Calculated properties

amorphous indium-gallium oxide (1:5 In:Ga), Ga atom (bonded to 5 O at 1.83 to 2.12 Å), defect-free, quenched sample 3; HSE06 on r²SCAN geometries (remark: such values missed their lab check; a learned potential made the glass); ⁷¹Ga NMR quadrupolar coupling parameter C_Q: -24.5 MHz
amorphous Ga-Zn oxide (Ga:Zn = 2:1), Ga atom (with a share of the trapped electrons; neighbours O at 1.86, 1.86 and 1.97 Å; nearest metal Ga at 2.57 Å; 1.44 Å from the defect) at an O vacancy (charge 0; the missing O was bonded to 2 Ga and 1 Zn; nearest metals Ga at 1.4 Å, Zn at 1.7 Å, Ga at 1.8 Å, Zn at 3.3 Å and Ga at 3.5 Å); HSE06 on r²SCAN geometries (remark: such values missed their lab check; a learned potential made the glass; the sign means little, as η is near 1); ⁷¹Ga NMR quadrupolar coupling parameter C_Q: 21.3 MHz; asymmetry parameter η of the electric field gradient tensor: 0.96
amorphous gallium-zinc oxide (1:2 Ga:Zn), Ga atom (bonded to 4 O; 3.92 Å from the defect) at an O vacancy with one H 3.9 Å away (charge -1; as H on metal; the missing O was bonded to 4 Zn; the metals nearest to the vacant site are Zn at 1.6 Å, Zn at 1.8 Å, Zn at 1.9 Å, Zn at 2.1 Å and Zn at 2.9 Å); LAK on r²SCAN geometries (remark: such values missed their lab check; a learned potential made the glass; it may ionize in a larger cell; metals trap two of the electrons, and in HSE06 such forms are almost never as stable as charge +1); ⁷¹Ga NMR quadrupolar coupling parameter C_Q: 17.2 MHz
amorphous gallium-zinc oxide (1:5 Ga:Zn), Ga atom (bonded to 4 O; 2.23 Å from the defect) at interstitial H (charge -1; as a hydroxyl; nearest metals Ga at 2.2 Å, Ga at 2.5 Å, Zn at 2.6 Å, Zn at 2.6 Å and Zn at 2.9 Å); r2SCAN (remark: such values missed their lab check; a learned potential made the glass; it may ionize in a larger cell; metals trap two of the electrons, and in HSE06 such forms are almost never as stable as charge +1); ⁷¹Ga NMR quadrupolar coupling parameter C_Q: -12.5 MHz; asymmetry parameter η of the electric field gradient tensor: 0.48
amorphous Ga-Zn oxide (Ga:Zn = 5:1), Ga atom (bonded to 4 O; 3.47 Å from the defect) at an O vacancy holding one H (charge -1; as H on metal; the missing O was bonded to 3 Ga; nearest metals Ga at 1.5 Å, Ga at 1.5 Å, Ga at 1.8 Å, Ga at 3.3 Å and Ga at 3.5 Å); HSE06 on r²SCAN geometries (remark: such values missed their lab check; a learned potential made the glass; metals trap two of the electrons); ⁷¹Ga NMR quadrupolar coupling parameter C_Q: -17.2 MHz
amorphous In-Ga-Zn oxide (In:Ga:Zn = 1:2:1), Ga atom (bonded to 5 O; to 4 O without the defect; 3.10 Å from the defect) at interstitial H (charge -1; as a hydroxyl; nearest metals In at 2.7 Å, In at 2.9 Å, Ga at 3.1 Å, Ga at 3.2 Å and In at 3.2 Å); LAK on r²SCAN geometries (remark: such values missed their lab check; a learned potential made the glass; metals trap two of the electrons, and in HSE06 such forms are almost never as stable as charge +1; includes a lasting rearrangement of the glass); ⁷¹Ga NMR quadrupolar coupling parameter C_Q: 19.3 MHz
amorphous In-Ga oxide (In:Ga = 1:2), Ga atom (bonded to 4 O; 3.88 Å from the defect) at an O vacancy (charge 0; the missing O was bonded to 1 In and 2 Ga; nearest metals Ga at 1.2 Å, In at 2.2 Å, Ga at 2.6 Å, Ga at 2.8 Å and Ga at 3.5 Å); LAK on r²SCAN geometries (remark: such values missed their lab check; a learned potential made the glass); ⁷¹Ga NMR quadrupolar coupling parameter C_Q: 19.8 MHz
amorphous multicomponent oxide with In, Ga and Zn cations in a mole ratio of 1:3:6, Ga atom (bonded to 4 O; 2.63 Å from the defect) at interstitial H (charge -1; as a hydroxyl; nearest metals Zn at 2.4 Å, Zn at 2.4 Å, Ga at 2.6 Å, In at 2.7 Å and Ga at 3.0 Å); r2SCAN (remark: such values missed their lab check; a learned potential made the glass; metals trap two of the electrons, and in HSE06 such forms are almost never as stable as charge +1; includes a lasting rearrangement of the glass); ⁷¹Ga NMR quadrupolar coupling parameter C_Q: -6.3 MHz; asymmetry parameter η of the electric field gradient tensor: 0.57
amorphous In-Ga-Zn oxide (In:Ga:Zn = 1:4:1), Ga atom (bonded to 5 O at 1.91 to 2.04 Å), defect-free, quenched sample 5; r2SCAN (remark: such values missed their lab check; a learned potential made the glass); ⁷¹Ga NMR quadrupolar coupling parameter C_Q: -11.4 MHz; asymmetry parameter η of the electric field gradient tensor: 0.87
amorphous indium-gallium oxide (2:1 In:Ga), Ga atom (bonded to 4 O; to 5 O without the defect; 3.01 Å from the defect) at an O vacancy holding two H (charge +2; as one H on metal and a hydroxyl; the missing O was bonded to 2 In and 2 Ga; nearest metals Ga at 1.9 Å, In at 2.2 Å, In at 2.3 Å, Ga at 3.3 Å and Ga at 3.5 Å); r2SCAN (remark: such values missed their lab check; a learned potential made the glass); ⁷¹Ga NMR quadrupolar coupling parameter C_Q: -14.7 MHz; asymmetry parameter η of the electric field gradient tensor: 0.32
amorphous multicomponent oxide with In, Ga and Zn cations in a mole ratio of 2:3:1, Ga atom (bonded to 4 O; to 5 O without the defect; 3.42 Å from the defect) at an O vacancy (charge +2; the missing O was bonded to 1 In and 2 Ga; nearest metals Ga at 2.4 Å, In at 2.5 Å, Ga at 3.4 Å, In at 3.4 Å and Ga at 3.4 Å); LAK on r²SCAN geometries (remark: such values missed their lab check; a learned potential made the glass; includes a lasting rearrangement of the glass; the sign means little, as η is near 1); ⁷¹Ga NMR quadrupolar coupling parameter C_Q: -11.6 MHz
amorphous gallium-zinc oxide (1:1 Ga:Zn), Ga atom (with a share of the trapped electrons; neighbours O at 1.86, 1.90 and 1.95 Å; nearest metal Zn at 2.40 Å; 4.0 Å from the defect) at interstitial H (charge -1; as a hydroxyl; nearest metals Zn at 2.4 Å, Ga at 2.4 Å, Zn at 2.4 Å, Zn at 2.6 Å and Ga at 3.2 Å); HSE06 on r²SCAN geometries (remark: such values missed their lab check; a learned potential made the glass; metals trap two of the electrons; includes a lasting rearrangement of the glass); ⁷¹Ga NMR quadrupolar coupling parameter C_Q: -25.1 MHz; asymmetry parameter η of the electric field gradient tensor: 0.62